ordered Hf0.25Zr0.75S2 in C2/m, #12 by DFT (PBE) → formation energy per atom -1.26 eV per atom
Ru2NbCN2 in Pm by MACE-MPA-0 (machine-learned potential) (remark: without LO-TO splitting) → highest phonon wavenumber at q = 0 (without LO–TO splitting) 523 cm^-1
Sn2GeTe3 in P-3m1, #164, -1% isotropic strain within the (11-20) plane by DFT (r2SCAN) → direction-averaged in-plane stress σip (positive for tension) -1.062 GPa
GaAl2As3 in P3m1 by DFT (r2SCAN) → mean atomic volume 22.8 Å³/atom
ZrTaC2 in R-3m, #166 by DFT (PBEsol) → mean atomic volume 11.8 Å³/atom
Zn6S5Se in P-4m2, #115, +4.5% axial strain along [110] at fixed cross-section by DFT (PBEsol) → calculated min. direct gap 1.611 eV
Al3P2Sb in P3m1, #156 by DFT (PBE) → crystal density 3.095 g/cm³, avg. NN distance rNN 2.429 angstrom, lattice constant a 4.053 angstrom, c 9.979 angstrom, Al-site bond length averaged over the 4 nearest neighbours 2.490 angstrom
ScYAl2N4 in P4/mmm by SCAN → conduction-band effective mass 0.35 m₀